compound	symmetry	method	result
copper nickel manganese selenide CuNiMn<sub>4</sub>Se<sub>8</sub>	F-43m	r2SCAN + SOC	spin magnetisation 0.54 T
barium indium plutonium oxide Ba<sub>4</sub>InPu<sub>3</sub>O<sub>12</sub>	P-1	r2SCAN+U	mean Bader charge (Ba) 1.59 e; mean Bader charge (In) 1.93 e; mean Bader charge (Pu) 2.45 e; mean Bader charge (O) -1.30 e
intermetallic TaFePt<sub>2</sub>	P4/mmm	DFT-r2SCAN	mean Bader basin volume (Ta) 12.5 Å³; mean Bader basin volume (Fe) 10.9 Å³; mean Bader basin volume (Pt) 17.9 Å³
C<sub>6</sub>H<sub>18</sub>N<sub>4</sub>O<sub>4</sub>	P2<sub>1</sub>/c	r2SCAN+rVV10	mean Bader basin volume (C) 6.6 Å³; mean Bader basin volume (H) 4.4 Å³; mean Bader basin volume (O) 15.9 Å³; mean Bader basin volume (N) 17.2 Å³